First-principles data

At the r2SCAN+rVV10 shifted to the HSE06 gap level, C₁₀H₁₉Cl₂N₅O₂ [P2₁] shows a real part of the refractive index at 589 nm with the electric field 16° off the a axis of 1.63, an index of refraction along b at a wavelength of 589 nm of 1.65 and a refractive index at 589 nm at 32° to the c axis of 1.69.
According to r2SCAN+rVV10 shifted to the HSE06 gap, Y₂SiBr₂ [P3̄m1] has an index of refraction at 589 nm for light polarized perpendicular to the c-axis of 1.64 and a real part of the refractive index for E ∥ c at 589 nm of 3.13.
At the r2SCAN shifted to the HSE06 gap level, SrZrGeO5 [C2/c] shows a n (λ = 589 nm, E nearly ⊥ bc) of 1.83, an index of refraction along b at a wavelength of 589 nm of 1.86 and a refractive index at 589 nm at 5° to the c axis of 1.91.
According to r2SCAN+rVV10 shifted to the HSE06 gap, NdPSe₄ [P1̄] has a refractive index at 589 nm at 14° to the c axis of 2.63, a refractive index at 589 nm for light polarized at 5° to b of 2.78 and a real part of the refractive index at 589 nm with the electric field 19° off the a axis of 2.85.
According to r2SCAN+U shifted to the HSE06 gap, Mg₃FeSi₂O₈ [P2₁/c] has an index of refraction along b at a wavelength of 589 nm of 1.69, a refractive index at 589 nm at 15° to the c axis of 1.71 and a real part of the refractive index at 589 nm with the electric field 23° off the a axis of 1.72.
According to r2SCAN shifted to the HSE06 gap, CsSbTeO₆ [Imma] has a n_a(589 nm) of 1.90, an index of refraction along b at a wavelength of 589 nm of 1.89 and a real part of the refractive index for E ∥ c at 589 nm of 1.89.
According to r2SCAN shifted to the HSE06 gap, InO [I4/mmm] has an index of refraction at 589 nm for light polarized perpendicular to the c-axis of 2.20 and a real part of the refractive index for E ∥ c at 589 nm of 2.68.
According to r2SCAN shifted to the HSE06 gap, ordered Na₁.₅Li₀.₅NpN₃ [C2/m] has a refractive index at 589 nm at 10° to the c axis of 2.40, a n (λ = 589 nm, E nearly ⊥ bc) of 3.21 and an index of refraction along b at a wavelength of 589 nm of 3.57.